Calculated properties

According to r2SCAN shifted to the HSE06 gap, Li2ZnHfO4 in I-4m2 has a refractive index at long wavelengths of 1.93, an electronic permittivity of 3.74, a refractive index at 589 nm of 1.96, a birefringence at long wavelengths of 0.034, a birefringence at 589 nm of 0.035 and a Abbe number of 45.
According to r2SCAN shifted to the HSE06 gap, Ba3Ir2H12 in P-3m1 has a refractive index at long wavelengths of 1.99, an electronic permittivity of 3.97, a refractive index at 589 nm of 2.05, a birefringence at long wavelengths of 0.016, a birefringence at 589 nm of 0.016 and a Abbe number of 26.
At the r2SCAN+rVV10 shifted to the HSE06 gap level, HAsO3 in P21/c, monoclinic shows a refractive index at long wavelengths of 1.67, an electronic permittivity of 2.80, a refractive index at 589 nm of 1.69, a birefringence at long wavelengths of 0.093, a birefringence at 589 nm of 0.096 and a Abbe number of 56.
At the r2SCAN shifted to the HSE06 gap level, RbTlCr2O8 in P-3 shows a refractive index at long wavelengths of 2.03, an electronic permittivity of 4.14, a refractive index at 589 nm of 2.13, a birefringence at long wavelengths of 0.040, a birefringence at 589 nm of 0.042 and a Abbe number of 14.
According to r2SCAN+rVV10 shifted to the HSE06 gap, PdF4 in P2/c, monoclinic has a refractive index at long wavelengths of 1.87, an electronic permittivity of 3.49, a refractive index at 589 nm of 1.93, a birefringence at long wavelengths of 0.179, a birefringence at 589 nm of 0.200 and a Abbe number of 18.
At the r2SCAN shifted to the HSE06 gap level, clinopyroxene InNaGe2O6 shows a refractive index at long wavelengths of 1.76, an electronic permittivity of 3.09, a refractive index at 589 nm of 1.78, a birefringence at long wavelengths of 0.015, a birefringence at 589 nm of 0.015 and a Abbe number of 42.
According to r2SCAN+rVV10 shifted to the HSE06 gap, AlPS4 in I222, orthorhombic has a refractive index at long wavelengths of 2.09, an electronic permittivity of 4.37, a refractive index at 589 nm of 2.15, a birefringence at long wavelengths of 0.177, a birefringence at 589 nm of 0.193 and a Abbe number of 25.
At the r2SCAN+rVV10 shifted to the HSE06 gap level, TaRbOI4 in C2, monoclinic shows a refractive index at long wavelengths of 2.34, an electronic permittivity of 5.49, a refractive index at 589 nm of 2.76, a birefringence at long wavelengths of 0.337, a birefringence at 589 nm of 0.845 and an onset of direct absorption at 1 per μm of 2.19 eV.
At the r2SCAN+rVV10 shifted to the HSE06 gap level, InYTe2 in Amm2, orthorhombic shows a refractive index at long wavelengths of 5.13, an electronic permittivity of 26.3, a refractive index at 589 nm of 3.26, a birefringence at long wavelengths of 2.682, a birefringence at 589 nm of 2.686 and an onset of direct absorption at 1 per μm of 0.41 eV.
According to r2SCAN+U+rVV10 shifted to the HSE06 gap, NiCaKCl6 in C2, monoclinic has a refractive index at long wavelengths of 1.90, an electronic permittivity of 3.60, a refractive index at 589 nm of 1.64, a birefringence at long wavelengths of 0.348, a birefringence at 589 nm of 0.176 and an onset of direct absorption at 1 per μm of 1.60 eV.
At the r2SCAN shifted to the HSE06 gap + SOC level, Na4Y3BiO8 in R-3m shows a refractive index at long wavelengths of 1.97, an electronic permittivity of 3.86, a refractive index at 589 nm of 2.03, a birefringence at long wavelengths of 0.123, a birefringence at 589 nm of 0.132 and a Abbe number of 21.
At the r2SCAN shifted to the HSE06 gap level, BaY2F8 in P4/mmm shows a refractive index at long wavelengths of 1.47, an electronic permittivity of 2.17, a refractive index at 589 nm of 1.48, a birefringence at long wavelengths of 0.007, a birefringence at 589 nm of 0.007 and a Abbe number of 94. In the lab, BaY2F8 (monoclinic, C2/m) shows a refractive index of 1.51 (at 1000 nm, average over directions).
At the r2SCAN+rVV10 shifted to the HSE06 gap level, Rb2SeBr4 in I4/mmm shows a refractive index at long wavelengths of 1.97, an electronic permittivity of 3.88, a refractive index at 589 nm of 2.08, a birefringence at long wavelengths of 0.499, a birefringence at 589 nm of 0.620 and a Abbe number of 11.
According to r2SCAN shifted to the HSE06 gap + SOC, Pb2(CN2)Br2 in C2/m has a refractive index at long wavelengths of 2.39, an electronic permittivity of 5.72, a refractive index at 589 nm of 2.57, a birefringence at long wavelengths of 0.521, a birefringence at 589 nm of 0.645 and a Abbe number of 9.2.
At the r2SCAN+U+rVV10 shifted to the HSE06 gap level, MoNaFr2Cl6 in Fm-3m, cubic shows a refractive index at long wavelengths of 1.82, an electronic permittivity of 3.32, a refractive index at 589 nm of 1.86, a Abbe number of 31, an onset of direct absorption at 1 per μm of 4.53 eV and a computed onset above band gap of 0.93 eV.
According to r2SCAN shifted to the HSE06 gap, PtCa2O4 in Pbca, orthorhombic has a refractive index at long wavelengths of 2.33, an electronic permittivity of 5.42, a refractive index at 589 nm of 2.49, a birefringence at long wavelengths of 0.222, a birefringence at 589 nm of 0.354 and an onset of direct absorption at 1 per μm of 2.61 eV.
At the r2SCAN+rVV10 shifted to the HSE06 gap level, SOCl2 in P21/c, monoclinic shows a refractive index at long wavelengths of 1.85, an electronic permittivity of 3.42, a refractive index at 589 nm of 1.90, a birefringence at long wavelengths of 0.265, a birefringence at 589 nm of 0.295 and a Abbe number of 24.
At the r2SCAN+rVV10 shifted to the HSE06 gap level, CdSc2Se4 in Fd-3m shows a refractive index at long wavelengths of 2.69, an electronic permittivity of 7.24, a refractive index at 589 nm of 2.97, an onset of direct absorption at 1 per μm of 1.47 eV, a computed onset above band gap of 0.12 eV and an onset of direct absorption at 10 per μm of 2.95 eV.
At the r2SCAN+rVV10 shifted to the HSE06 gap level, AuRbCsP in P21/m, monoclinic shows a refractive index at long wavelengths of 2.58, an electronic permittivity of 6.65, a refractive index at 589 nm of 3.17, a birefringence at long wavelengths of 0.470, a birefringence at 589 nm of 1.132 and an onset of direct absorption at 1 per μm of 1.54 eV.
At the r2SCAN+rVV10 shifted to the HSE06 gap level, NpCl3F in C2/m shows a refractive index at long wavelengths of 1.91, an electronic permittivity of 3.64, a refractive index at 589 nm of 1.96, a birefringence at long wavelengths of 0.075, a birefringence at 589 nm of 0.092 and a Abbe number of 22.
According to r2SCAN+rVV10 shifted to the HSE06 gap, LaAuTe2 in P-421m has a refractive index at long wavelengths of 3.32, an electronic permittivity of 11.0, a refractive index at 589 nm of 4.05, a birefringence at long wavelengths of 0.154, a birefringence at 589 nm of 0.368 and an onset of direct absorption at 1 per μm of 1.10 eV.
At the r2SCAN shifted to the HSE06 gap level, Ga2Na2GeO6 in C2/m, monoclinic shows a refractive index at long wavelengths of 1.75, an electronic permittivity of 3.05, a refractive index at 589 nm of 1.77, a birefringence at long wavelengths of 0.082, a birefringence at 589 nm of 0.086 and a Abbe number of 53.
At the r2SCAN+rVV10 shifted to the HSE06 gap level, Rb3LiNp2S6 in C2/m shows a refractive index at long wavelengths of 2.15, an electronic permittivity of 4.64, a refractive index at 589 nm of 2.28, a birefringence at long wavelengths of 0.146, a birefringence at 589 nm of 0.239 and an onset of direct absorption at 1 per μm of 2.53 eV.
At the r2SCAN+U shifted to the HSE06 gap level, MoCoF6 in R-3, rhombohedral shows a refractive index at long wavelengths of 1.63, an electronic permittivity of 2.66, a refractive index at 589 nm of 1.68, a birefringence at long wavelengths of 0.014, a birefringence at 589 nm of 0.009 and an onset of direct absorption at 1 per μm of 2.83 eV.
According to r2SCAN+rVV10 shifted to the HSE06 gap, ErI3 in C2/m, monoclinic has a refractive index at long wavelengths of 2.09, an electronic permittivity of 4.36, a refractive index at 589 nm of 2.18, a birefringence at long wavelengths of 0.035, a birefringence at 589 nm of 0.047 and a Abbe number of 16.
According to r2SCAN shifted to the HSE06 gap + SOC, PbKSbBr6 in P-31c, trigonal has a refractive index at long wavelengths of 2.12, an electronic permittivity of 4.47, a refractive index at 589 nm of 2.26, a birefringence at long wavelengths of 0.035, a birefringence at 589 nm of 0.048 and a Abbe number of 9.7.
At the r2SCAN shifted to the HSE06 gap level, La3O7As in C2/m, monoclinic shows a refractive index at long wavelengths of 1.86, an electronic permittivity of 3.46, a refractive index at 589 nm of 1.89, a birefringence at long wavelengths of 0.032, a birefringence at 589 nm of 0.034 and a Abbe number of 44.
According to r2SCAN+rVV10 shifted to the HSE06 gap, Fr2GaCl5 in I4mm has a refractive index at long wavelengths of 1.67, an electronic permittivity of 2.78, a refractive index at 589 nm of 1.69, a birefringence at long wavelengths of 0.028, a birefringence at 589 nm of 0.032 and a Abbe number of 45.
At the r2SCAN+rVV10 shifted to the HSE06 gap level, SrSiS3 in P21/c, monoclinic shows a refractive index at long wavelengths of 2.04, an electronic permittivity of 4.18, a refractive index at 589 nm of 2.11, a birefringence at long wavelengths of 0.089, a birefringence at 589 nm of 0.102 and a Abbe number of 23.
At the r2SCAN shifted to the HSE06 gap level, Pd2BaF6 in I4/mmm, tetragonal shows a refractive index at long wavelengths of 2.02, an electronic permittivity of 4.06, a refractive index at 589 nm of 2.32, a birefringence at long wavelengths of 0.463, a birefringence at 589 nm of 0.855 and an onset of direct absorption at 1 per μm of 2.61 eV.
According to r2SCAN+U shifted to the HSE06 gap, CoCu2YRa2O7 in Pmmm, orthorhombic has a refractive index at long wavelengths of 2.47, an electronic permittivity of 6.08, a refractive index at 589 nm of 3.04, a birefringence at long wavelengths of 0.424, a birefringence at 589 nm of 0.939 and an onset of direct absorption at 1 per μm of 2.27 eV.
According to r2SCAN shifted to the HSE06 gap, CaZrS3O12 in R3c, rhombohedral has a refractive index at long wavelengths of 1.57, an electronic permittivity of 2.46, a refractive index at 589 nm of 1.59, a birefringence at long wavelengths of 0.000, a birefringence at 589 nm of 0.000 and a Abbe number of 49.